DFT results

| Crystal | Symmetry | Case | Method | Remark | Result |
|---|---|---|---|---|---|
| gas-phase dissociative ionization e⁻ + InBr3(NHMe2) → InBr2(NHMe2) + Br⁺ + 2 e⁻ | - | - | B2GP-PLYP-D3(BJ)//ωB97X-D3(BJ) | not checked against measurements | thermochemical threshold E_th(0 K) 15.21 eV |
| NH3 adsorbed on the clean TaC(100) surface | - | coverage 0.78 × 10¹⁴ cm⁻², molecular state | RPBE | - | shortest bond from adsorbate N to surface Ta 2.40 Å |
| gaseous As2H4 | - | name: diarsane | CCSD(T)//ωB97X-D3(BJ) | not checked against measurements | electron affinity (adiabatic) 0.07 eV; vertical detachment energy of the anion 0.67 eV |
| YRuB2 | Pnma | structure optimized with r2SCAN, axes chosen so that c > a > b | r²SCAN | - | ballistic conductance per unit area across the (111) plane 0.355 ×10¹⁵ S/m² |
| Si3N4 | P63/m | cleavage on the (10-11) plane, β-Si3N4-type structure, cut between atomic planes 0.26 Å apart, with N outermost on both sides | r²SCAN | - | largest magnetic moment on any atom after rigid separation by 1.9 Å 0.52 μB; largest magnetic moment on any atom after rigid separation by 2.6 Å 0.54 μB; largest magnetic moment on any atom after rigid separation by 3.6 Å 0.55 μB; max. atomic magnetic moment (rigid cleavage, fully separated) 0.55 μB |
| bare Ge(100), with buckled dimers (p(2×2)) | - | Cl atom (bonded to Ge of the surface) of the adsorbed product of the step HfCl4 → HfCl3* + Cl*, coverage 0.78 per nm² | HSE06 ΔSCF on r2SCAN+rVV10 geometries | its lab check passed, but had no case like this; the product may have lower forms | binding energy E_b of the chlorine 2p3/2 level with respect to the vacuum level of the surface without adsorbates (calibrated to one measured line) 202.88 eV |
| O in place of one Al atom 2.8 Å below the Al-terminated RuAl(100) surface | - | O relaxes off the site | RPBE on rescaled rev-vdW-DF2 geometries | the same calculation in rev-vdW-DF2 missed its lab check on pure metals | O_Al defect formation energy with chemical potentials from gas-phase H2O minus H2 for O and the elemental solid for Al 4.96 eV; solute segregation energy (zero at the corresponding site 5.8 Å deep, negative where this site is more stable) -0.22 eV |
| SiC | P63mc | 4H polytype, uniaxial strain perpendicular to (10-10), fixed lateral lattice parameters | GGA-PBEsol | not checked against measurements | σ_ideal (uniaxial strain, first true-stress peak) 51.4 GPa; engineering strain corresponding to the ideal tensile strength 18 % |
| Ta | Im-3m | constant hydrostatic P = 4 GPa, tension ∥ [111], other σ_ij relaxed, σ and ε referenced to the state under P alone | r²SCAN | the structure may change to another form before the highest stress; past the first instability in r2SCAN | true stress in tension at 22.5% strain 25.7 GPa; true stress in tension at 25% strain 27.7 GPa; true stress in tension at 27.5% strain 29.5 GPa; true stress in tension at 30% strain 30.9 GPa; true stress in tension at 32.5% strain 31.9 GPa; true stress in tension at 35% strain 32.5 GPa |
| gas-phase dissociation PhNO2 → Ph + NO2 | - | parent molecule: nitrobenzene | CCSD(T)//ωB97X-D3(BJ) | not checked against measurements | bond strength (BDE, 0 K) 3.15 eV |
| HfO2:Si (Pca2₁, Si on 6.25% of cation sites) | - | Hf30Si2O64 SQS supercell, one configuration, matched to the polar phase's (111) plane at -2% biaxial strain, own lowest-energy orientation | HSE06 on r2SCAN+rVV10 geometries | not checked against measurements | highest occupied level relative to that of the polar Pca2_1 film, aligned at the anions -0.01 eV; conduction band edge relative to that of the polar Pca21 film, with levels aligned at the anions 0.00 eV |
| a-InGaZnO4 at a low density of 5.53 g/cm³ | - | O atom (neighbours Ga at 1.82 Å (which has 3 O), Zn at 1.98 Å (4 O), In at 2.14 Å (5 O); 2.84 Å from the defect) at an O vacancy (charge +1; the missing O was bonded to 1 In and 2 Ga; nearest metals Ga at 1.7 Å, In at 2.2 Å, Ga at 2.5 Å, Zn at 3.0 Å and Ga at 3.5 Å) | HSE06 on r2SCAN geometries | not checked against measurements; a learned potential made the glass; it may ionize in a larger cell; this form is never the stable one in HSE06 | ¹⁷O a_iso -31.6 MHz; smallest-magnitude principal component of the oxygen-17 hyperfine interaction -18.9 MHz; oxygen-17 principal hyperfine parameter A of intermediate magnitude -19.3 MHz; largest-magnitude principal value of the ¹⁷O hyperfine tensor -56.7 MHz |
| ordered Ge0.25Si0.75 | P-4m2 | lead on the silicon site, ordered alloy, Wyckoff position 2g with 2 Si and 2 Ge neighbors at an average distance of 2.38 Å | HSE | this method missed its lab check | single stable charge state of the dopant 0.00 e |
| In-doped rocksalt Al0.75Sc0.25N with 2.08% of the cation sites substituted | - | zero pressure, one Al35Sc12InN48 SQS | HSE06 on r2SCAN+rVV10 geometries | not checked against measurements | valence band offset relative to the wurtzite phase (anion-aligned) 1.07 eV; conduction band edge position relative to the wurtzite conduction band edge, aligned at the anions -0.70 eV |
| amorphous Ga2O3 | - | O atom (neighbours Ga at 1.89 Å (which has 5 O), Ga at 2.05 Å (5 O), Ga at 2.07 Å (4 O), Ga at 2.16 Å (5 O); 3.45 Å from the defect) at an O vacancy (charge +2; the missing O was bonded to 3 Ga; nearest metals Ga at 2.4 Å, Ga at 2.5 Å, Ga at 2.6 Å, Ga at 3.5 Å and Ga at 3.5 Å) | r²SCAN | not checked against measurements; a learned potential made the glass; includes a lasting rearrangement of the glass; without the cell's charged background, about 0.2 eV higher per unit of positive charge; with the core hole its sign may differ | initial-state O 1s core-level binding energy shift relative to the O average in the defect-free film 0.19 eV; change in the atom's initial-state O 1s binding energy on introducing the defect 0.71 eV |
| isolated neutral He–N atom pair | - | lowest electronic state identified | scalar-relativistic r2SCAN | - | HOMO level at 0.05 Å separation -10.74 eV; HOMO level at 0.07 Å separation -10.55 eV; HOMO level at 0.1 Å separation -10.13 eV; HOMO level at 0.125 Å separation -9.75 eV; HOMO level at 0.15 Å separation -9.43 eV; HOMO level at 0.2 Å separation -8.97 eV |
| C7H6NO4⁺ cation in water | - | singlet, protonated at carboxyl O ×2 and ring N; ligand, in any protonation state: dipicolinate | B3LYP-D4/C-PCM with no outer waters | - | r(O–H) for the most positive H 0.978 Å; zero-point energy correction 344.1 kJ/mol |
| Si | - | tellurium-vacancy complex, charge +1, spin 1/2, about Cs symmetry, nucleus: Si with 3 Si at 2.34 Å, with the most spin | HSE | the isotropic part lacks core polarization | ²⁹Si A-tensor principal component of least magnitude -230 MHz; intermediate-magnitude principal value of the ²⁹Si hyperfine tensor -230 MHz; ²⁹Si A-tensor eigenvalue of greatest magnitude -401 MHz |
| unsupported (111) nanosheet of 5 cation layers taken from the cubic P-43m polymorph of HfO2 | - | H2O coverage of 4 per 44 Å² on each side | LDA on r2SCAN+rVV10 geometries | not checked against measurements; the film left that phase as it relaxed, and what it became depends on the search | surface excess energy per unit area relative to the parent crystal and gaseous H2O at 0 K, averaged over both sides -0.649 J/m2; energy with respect to the bulk monoclinic (P21/c) phase and isolated H2O at 0 K -52.0 meV per cation |
| the reaction Rh(acac)(cod)* + O* → Rh(cod)* + CH3C(O)2CHC(CH3)O* on Rh(211) | - | acac: acetylacetonate, cod: 1,5-cyclooctadiene | harmonic transition-state theory on rev-vdW-DF2 | this method missed its lab check on barriers; a lower path, on which other bonds change too, may exist; only an estimate, as no saddle converged | log₁₀(k_1/s⁻¹), forward step, per site with θ = 1 for each adsorbed reactant, T = 200 °C -5.7; log₁₀(k_1/s⁻¹), forward step, per site with θ = 1 for each adsorbed reactant, T = 300 °C -2.5; log₁₀(k_1/s⁻¹), forward step, per site with θ = 1 for each adsorbed reactant, T = 400 °C -0.2; common logarithm of the rate constant of the back reaction in s⁻¹ per site, at 300 °C and unit coverages -6.7 |
| the gas-phase dissociation TiOCl → TiCl + O | - | - | B2GP-PLYP-D3(BJ)//ωB97X-D3(BJ) | not checked against measurements | bond strength (BDE, 0 K) 7.16 eV |
| C5H5 adsorbate layer on NiSi(111) terminated by both Ni and Si | - | surface cell area 1.16 nm² | r2SCAN+rVV10//rev-vdW-DF2 | not checked against measurements | adsorbate formation energy averaged over the layer, 0.9 nm⁻², with chemical potentials set by CH4(g) and H2(g) 4.75 eV; adsorbate formation energy averaged over the layer, 1.7 nm⁻², with chemical potentials set by CH4(g) and H2(g) 4.80 eV; adsorbate formation energy averaged over the layer, 2.6 nm⁻², with chemical potentials set by CH4(g) and H2(g) 4.85 eV; adsorbate formation energy averaged over the layer, 5.2 nm⁻², with chemical potentials set by CH4(g) and H2(g) 6.33 eV |
| polar Pca2₁ ZrO2 with cation-site fractions of 12.5% Y and 12.5% Ta | - | zero pressure, one Zr24Y4Ta4O64 SQS | r2SCAN+rVV10 | not checked against measurements | direction-averaged optical permittivity 5.02 |
| fcc Cu Σ13 (510)[001] symmetric tilt GB with Mn at the boundary | - | substituted for Cu, areal solute concentration 3.07 atoms/nm² | LDA + Landauer transport | the same calculation in r2SCAN missed its lab check on pure metals' clean boundaries; what a magnetic solute adds depends strongly on the functional; may not be converged | additional specific resistance due to the solute 0.065 fΩ m²; areal resistance 0.174 fΩ m²; mean electron reflection probability 16.4 %; areal Landauer conductance 0.9471 ×10¹⁵ S/m² |
| reaction MoCpN* → MoN* + (Cp)* on Mo(111) | - | - | RPBE//rev-vdW-DF2 | DFT didn't follow the whole path | barrier height from the adsorbed reactant to the transition state 1.11 eV |
| gas-phase reaction AlH2(OH) → AlH(OH) + H | - | - | r2SCAN-D4//PBE0-D3(BJ) | not checked against measurements | bond dissociation enthalpy at 298 K 335.5 kJ/mol |
| Mg-substituted ZnO in the layered hexagonal phase, kept flat, with Mg at 50% cation-site occupancy | - | epitaxial constraint: wurtzite-phase (0001), biaxial strain +2%, single quasirandom configuration, Zn24Mg24O48 | r2SCAN+rVV10 | - | effective coordination number of zinc 3.8; average length of bonds to Zn 1.951 Å; effective coordination number of magnesium 4.3; average length of bonds to Mg 1.964 Å; effective coordination number of oxygen 4.0; average length of bonds to O 1.959 Å |
| (101) face of low-cristobalite SiO2 carrying 4.9 F atoms per nm² | - | recoil ejection of F from the surface, kick 25° from the outward normal at a random open azimuth to the F atom, which has 1 F-Si bond to the surface and is outermost, 1.63 nm² cell at 0 K | RPBE on r2SCAN geometries | not checked against measurements | neutral F removal energy at frozen geometry 6.74 eV |
| molecule of O2 occupying an interstice in an amorphous oxide of In and Ga in the atomic ratio 1:1 | - | E_F = E_CBM, with respect to O2(g), site bordering a void, geometry at charge 0: spin-triplet O2, both O atoms without metal bonds | r²SCAN | a learned potential made the glass; not checked against measurements, and a related check on crystals missed; without dispersion; one site in one model | charged-state formation energy (q = 0) 1.35 eV; charged-state formation energy (q = -1) 0.69 eV; charged-state formation energy (q = -2) 0.19 eV |
| clean W(110) surface | - | reaction TaCl5 → TaCl4* + Cl* at a full inhibitor layer of aniline (bound by aniline → C6H6N* + ½ H2; 2.0 per nm²), less one molecule per cell,, 1.48 nm² supercell | r2SCAN+rVV10 | the inhibitors move aside, over an unknown barrier | transition-state Bader charge of the reacting Ta atom 1.61 e; transition-state Bader charge of the reacting Cl atom -0.66 e |
| SiHCl2* → SiCl2* + H* on the Si-terminated CoSi2(111) surface | - | - | RPBE//rev-vdW-DF2 | - | barrier height from the adsorbed reactant to the transition state 0.33 eV |
| the gas-phase dissociation MeCH=NH → HCNH + CH3 | - | parent molecule: ethanimine | CCSD(T)//ωB97X-D3(BJ) | not checked against measurements | bond strength (BDE, 0 K) 3.79 eV |